* solid-state Ru(C6H4F3S)(C5H5), molecular crystal, space group P-1, 2 formula units per primitive cell: PBE0-D4//rev-vdW-DF2 (remark: the same calculation in rev-vdW-DF2 missed its lab check on differences between like compounds; melting and decomposition are ignored; this method overstates metal-organics' vapor pressures, on average over tenfold) log10 of the vapor pressure in Pa (25 °C) 1.8, log10 of the vapor pressure in Pa (75 °C) 3.8, log10 of the vapor pressure in Pa (125 °C) 5.3, sublimation temperature at a vapor pressure of 1 Torr 305 K
* solid Cu(C5H2F7N2)2 (C5H2F7N2 has SMILES N=C(C(F)=C([NH-])C(F)(F)F)C(F)(F)F), molecular crystal, space group P21/c, 2 formula units per primitive cell: r2SCAN-D4//rev-vdW-DF2 (remark: the same calculation in rev-vdW-DF2 missed its lab check on differences between like compounds; melting and decomposition are ignored; this method overstates metal-organics' vapor pressures, on average over tenfold) log10 of the vapor pressure in Pa (25 °C) -3.8, log10 of the vapor pressure in Pa (50 °C) -2.1, log10 of the vapor pressure in Pa (100 °C) 0.7, log10 of the vapor pressure in Pa (150 °C) 2.8, sublimation temperature at a vapor pressure of 1 Torr 407 K
* solid CH3BCl5NSi (SMILES CN(B(Cl)Cl)[Si](Cl)(Cl)Cl), molecular crystal, space group P21/m, 2 formula units per primitive cell: r2SCAN-D4//rev-vdW-DF2 (remark: the same calculation in rev-vdW-DF2 missed its lab check on differences between like compounds; melting and decomposition are ignored) log10 of the vapor pressure in Pa (0 °C) 2.3, log10 of the vapor pressure in Pa (25 °C) 3.4, log10 of the vapor pressure in Pa (50 °C) 4.3, log10 of the vapor pressure in Pa (100 °C) 5.7, sublimation temperature at a vapor pressure of 1 Torr 270 K
* solid Cu(C7H10)(tfac) (C7H10 has SMILES C=C(C)C#CCC), molecular crystal, space group P-1, 2 formula units per primitive cell: r2SCAN+rVV10//rev-vdW-DF2 (remark: the same calculation in rev-vdW-DF2 missed its lab check on differences between like compounds; melting and decomposition are ignored) log10 of the vapor pressure in Pa (25 °C) -4.2, log10 of the vapor pressure in Pa (50 °C) -2.4, log10 of the vapor pressure in Pa (100 °C) 0.3, log10 of the vapor pressure in Pa (150 °C) 2.4, sublimation temperature at a vapor pressure of 1 Torr 417 K
* solid C5H10Si (SMILES C#C[Si](C)(C)C), molecular crystal, space group P21, 6 formula units per primitive cell: rev-vdW-DF2 (remark: this method missed its lab check on differences between like compounds; melting and decomposition are ignored; this functional's sublimation energies depend on the pseudopotentials) log10 of the vapor pressure in Pa (-100 °C) -1.5, log10 of the vapor pressure in Pa (-50 °C) 2.0, log10 of the vapor pressure in Pa (0 °C) 4.1, log10 of the vapor pressure in Pa (25 °C) 4.9, sublimation temperature at a vapor pressure of 1 Torr 226 K
* solid Ru(C5Me5)2, molecular crystal, space group Cmce, 2 formula units per primitive cell, hypothetical packing copied from the Fe analogue: r2SCAN-D4//rev-vdW-DF2 (remark: the same calculation in rev-vdW-DF2 missed its lab check on differences between like compounds; melting and decomposition are ignored; this method overstates metal-organics' vapor pressures, on average over tenfold) log10 of the vapor pressure in Pa (25 °C) 0.2, log10 of the vapor pressure in Pa (75 °C) 2.5, log10 of the vapor pressure in Pa (125 °C) 4.1, log10 of the vapor pressure in Pa (175 °C) 5.4, sublimation temperature at a vapor pressure of 1 Torr 339 K
* solid-state Ga2(NiPr2)2H4, molecular crystal, space group C2/c, 2 formula units per primitive cell, hypothetical packing copied from the Al analogue: r2SCAN-D4//rev-vdW-DF2 (remark: the same calculation in rev-vdW-DF2 missed its lab check on differences between like compounds; melting and decomposition are ignored; this method overstates metal-organics' vapor pressures, on average over tenfold; a very soft mode may overstate the entropy and pressure) log10 of the vapor pressure in Pa (25 °C) -1.9, log10 of the vapor pressure in Pa (100 °C) 1.7, log10 of the vapor pressure in Pa (150 °C) 3.4, log10 of the vapor pressure in Pa (200 °C) 4.7, sublimation temperature at a vapor pressure of 1 Torr 384 K
* solid C3H6Cl6Si3 (SMILES Cl[Si]1(Cl)C[Si](Cl)(Cl)C[Si](Cl)(Cl)C1), molecular crystal, space group P-1, 2 formula units per primitive cell: PBE0-D4//rev-vdW-DF2 (remark: the same calculation in rev-vdW-DF2 missed its lab check on differences between like compounds; melting and decomposition are ignored) log10 of the vapor pressure in Pa (25 °C) -1.5, log10 of the vapor pressure in Pa (75 °C) 0.9, log10 of the vapor pressure in Pa (125 °C) 2.8, log10 of the vapor pressure in Pa (175 °C) 4.2, sublimation temperature at a vapor pressure of 1 Torr 379 K
* solid C8H12O8Si (SMILES CC(=O)O[Si](OC(C)=O)(OC(C)=O)OC(C)=O), molecular crystal, space group P-421c, 2 formula units per primitive cell: PBE0-D4//rev-vdW-DF2 (remark: the same calculation in rev-vdW-DF2 missed its lab check on differences between like compounds; melting and decomposition are ignored) log10 of the vapor pressure in Pa (25 °C) -1.5, log10 of the vapor pressure in Pa (75 °C) 1.4, log10 of the vapor pressure in Pa (125 °C) 3.5, log10 of the vapor pressure in Pa (175 °C) 5.2, sublimation temperature at a vapor pressure of 1 Torr 364 K
* solid Hf(C5H4Me)2Cl2, molecular crystal, space group Pnma, 4 formula units per primitive cell: PBE0-D4//rev-vdW-DF2 (remark: the same calculation in rev-vdW-DF2 missed its lab check on differences between like compounds; melting and decomposition are ignored; this method overstates metal-organics' vapor pressures, on average over tenfold) log10 of the vapor pressure in Pa (25 °C) -1.1, log10 of the vapor pressure in Pa (100 °C) 2.4, log10 of the vapor pressure in Pa (150 °C) 4.0, log10 of the vapor pressure in Pa (200 °C) 5.3, sublimation temperature at a vapor pressure of 1 Torr 367 K
* solid W(C3H6N2)(CO)5 (C3H6N2 has SMILES [C-]1=[NH+]CCN1), molecular crystal, space group P-1, 2 formula units per primitive cell: PBE0-D4//rev-vdW-DF2 (remark: the same calculation in rev-vdW-DF2 missed its lab check on differences between like compounds; melting and decomposition are ignored; this method overstates metal-organics' vapor pressures, on average over tenfold; a very soft mode may overstate the entropy and pressure) log10 of the vapor pressure in Pa (25 °C) -2.4, log10 of the vapor pressure in Pa (75 °C) 0.5, log10 of the vapor pressure in Pa (125 °C) 2.6, log10 of the vapor pressure in Pa (175 °C) 4.2, sublimation temperature at a vapor pressure of 1 Torr 387 K
* solid-state GeI4, molecular crystal, space group Pa-3, 8 formula units per primitive cell, hypothetical packing copied from the Si analogue: PBE0-D4//rev-vdW-DF2 (remark: the same calculation in rev-vdW-DF2 missed its lab check on differences between like compounds; melting and decomposition are ignored; the crystal's vibrations may need more k-points) log10 of the vapor pressure in Pa (25 °C) -3.4, log10 of the vapor pressure in Pa (75 °C) -1.0, log10 of the vapor pressure in Pa (125 °C) 0.8, log10 of the vapor pressure in Pa (175 °C) 2.2, sublimation temperature at a vapor pressure of 1 Torr 446 K
* solid Zn(tmeda)(C8H4F3O2S)2 (C8H4F3O2S has SMILES O=C(C=C([O-])C(F)(F)F)c1cccs1), molecular crystal, space group P21/c, 4 formula units per primitive cell: r2SCAN+rVV10//rev-vdW-DF2 (remark: the same calculation in rev-vdW-DF2 missed its lab check on differences between like compounds; melting and decomposition are ignored; a very soft mode may overstate the entropy and pressure) log10 of the vapor pressure in Pa (25 °C) -9.3, log10 of the vapor pressure in Pa (150 °C) -0.9, log10 of the vapor pressure in Pa (200 °C) 1.2, log10 of the vapor pressure in Pa (250 °C) 2.9, sublimation temperature at a vapor pressure of 1 Torr 500 K
* solid Ta2I10, molecular crystal, space group P-1, 1 formula unit per primitive cell, hypothetical packing copied from the Nb analogue: rev-vdW-DF2 (remark: this method missed its lab check on differences between like compounds; melting and decomposition are ignored; the crystal's vibrations may need more k-points; this functional's sublimation energies depend on the pseudopotentials) log10 of the vapor pressure in Pa (25 °C) -8.4, log10 of the vapor pressure in Pa (225 °C) 1.1, log10 of the vapor pressure in Pa (275 °C) 2.4, log10 of the vapor pressure in Pa (325 °C) 3.4, sublimation temperature at a vapor pressure of 1 Torr 538 K
* solid Pt(acac)2, molecular crystal, space group P-1, 1 formula unit per primitive cell: PBE0-D4//rev-vdW-DF2 (remark: the same calculation in rev-vdW-DF2 missed its lab check on differences between like compounds; melting and decomposition are ignored; this method overstates metal-organics' vapor pressures, on average over tenfold) log10 of the vapor pressure in Pa (25 °C) -3.8, log10 of the vapor pressure in Pa (125 °C) 1.3, log10 of the vapor pressure in Pa (175 °C) 3.0, log10 of the vapor pressure in Pa (225 °C) 4.3, sublimation temperature at a vapor pressure of 1 Torr 421 K
* solid Cu(C14H28N3OS)2 (C14H28N3OS has SMILES CC(C)N(C(=O)N=C([S-])N(C(C)C)C(C)C)C(C)C), molecular crystal, space group P-1, 1 formula unit per primitive cell: PBE0-D4//rev-vdW-DF2 (remark: the same calculation in rev-vdW-DF2 missed its lab check on differences between like compounds; melting and decomposition are ignored; this method overstates metal-organics' vapor pressures, on average over tenfold; a very soft mode may overstate the entropy and pressure) log10 of the vapor pressure in Pa (25 °C) -7.5, log10 of the vapor pressure in Pa (200 °C) 3.5, log10 of the vapor pressure in Pa (250 °C) 5.3, log10 of the vapor pressure in Pa (300 °C) 6.8, sublimation temperature at a vapor pressure of 1 Torr 440 K
* solid Zn(hmds)2, molecular crystal, space group P21/c, 4 formula units per primitive cell: r2SCAN-D4//rev-vdW-DF2 (remark: the same calculation in rev-vdW-DF2 missed its lab check on differences between like compounds; melting and decomposition are ignored; this method overstates metal-organics' vapor pressures, on average over tenfold; a very soft mode may overstate the entropy and pressure) log10 of the vapor pressure in Pa (25 °C) 1.5, log10 of the vapor pressure in Pa (75 °C) 4.0, log10 of the vapor pressure in Pa (125 °C) 5.8, sublimation temperature at a vapor pressure of 1 Torr 309 K
* solid-state SnBr4, molecular crystal, space group P21/c, 4 formula units per primitive cell: PBE0-D4//rev-vdW-DF2 (remark: the same calculation in rev-vdW-DF2 missed its lab check on differences between like compounds; melting and decomposition are ignored) log10 of the vapor pressure in Pa (-25 °C) -1.4, log10 of the vapor pressure in Pa (25 °C) 1.1, log10 of the vapor pressure in Pa (75 °C) 2.9, sublimation temperature at a vapor pressure of 1 Torr 325 K
* solid rhodium 2,4-pentanedionate (Rh(C5H7O2)3), molecular crystal, space group P21/c, 4 formula units per primitive cell, hypothetical packing copied from the Cr analogue: r2SCAN-D4//rev-vdW-DF2 (remark: the same calculation in rev-vdW-DF2 missed its lab check on differences between like compounds; melting and decomposition are ignored; this method overstates metal-organics' vapor pressures, on average over tenfold) log10 of the vapor pressure in Pa (25 °C) -4.2, log10 of the vapor pressure in Pa (100 °C) 0.5, log10 of the vapor pressure in Pa (150 °C) 2.7, log10 of the vapor pressure in Pa (200 °C) 4.3, sublimation temperature at a vapor pressure of 1 Torr 410 K
* solid-state Fe2(CO)6(S2), molecular crystal, space group P-1, 2 formula units per primitive cell: rev-vdW-DF2 (remark: this method missed its lab check on differences between like compounds; melting and decomposition are ignored; this method overstates metal-organics' vapor pressures, on average over tenfold; this functional's sublimation energies depend on the pseudopotentials) log10 of the vapor pressure in Pa (-25 °C) -1.1, log10 of the vapor pressure in Pa (25 °C) 1.8, log10 of the vapor pressure in Pa (75 °C) 3.9, sublimation temperature at a vapor pressure of 1 Torr 305 K
* solid Ni(C6H14PSe2)2 (C6H14PSe2 has SMILES CC(C)P(=[Se])([Se-])C(C)C), molecular crystal, space group P21/c, 2 formula units per primitive cell: PBE0-D4//rev-vdW-DF2 (remark: the same calculation in rev-vdW-DF2 missed its lab check on differences between like compounds; melting and decomposition are ignored; this method overstates metal-organics' vapor pressures, on average over tenfold; a very soft mode may overstate the entropy and pressure) log10 of the vapor pressure in Pa (25 °C) -8.5, log10 of the vapor pressure in Pa (200 °C) 1.6, log10 of the vapor pressure in Pa (250 °C) 3.3, log10 of the vapor pressure in Pa (300 °C) 4.6, sublimation temperature at a vapor pressure of 1 Torr 487 K
* solid Mo(C5H4tBu)2Br2, molecular crystal, space group P21212, 2 formula units per primitive cell: r2SCAN+rVV10//rev-vdW-DF2 (remark: the same calculation in rev-vdW-DF2 missed its lab check on differences between like compounds; melting and decomposition are ignored) log10 of the vapor pressure in Pa (25 °C) -11.1, log10 of the vapor pressure in Pa (225 °C) -0.1, log10 of the vapor pressure in Pa (275 °C) 1.4, log10 of the vapor pressure in Pa (325 °C) 2.6, sublimation temperature at a vapor pressure of 1 Torr 576 K
* solid Cd2(S2CNEt2)4, molecular crystal, space group P21/c, 2 formula units per primitive cell: rev-vdW-DF2 (remark: this method missed its lab check on differences between like compounds; melting and decomposition are ignored; this method overstates metal-organics' vapor pressures, on average over tenfold; this functional's sublimation energies depend on the pseudopotentials) log10 of the vapor pressure in Pa (25 °C) -10.5, log10 of the vapor pressure in Pa (200 °C) 0.2, log10 of the vapor pressure in Pa (250 °C) 1.9, log10 of the vapor pressure in Pa (300 °C) 3.3, sublimation temperature at a vapor pressure of 1 Torr 532 K
* solid C12H32N4Si (SMILES CC(C)N[Si](NC(C)C)(NC(C)C)NC(C)C), molecular crystal, space group C2, 1 formula unit per primitive cell: rev-vdW-DF2 (remark: this method missed its lab check on differences between like compounds; melting and decomposition are ignored; this functional's sublimation energies depend on the pseudopotentials) log10 of the vapor pressure in Pa (25 °C) -3.9, log10 of the vapor pressure in Pa (75 °C) -0.7, log10 of the vapor pressure in Pa (125 °C) 1.7, log10 of the vapor pressure in Pa (175 °C) 3.5, sublimation temperature at a vapor pressure of 1 Torr 409 K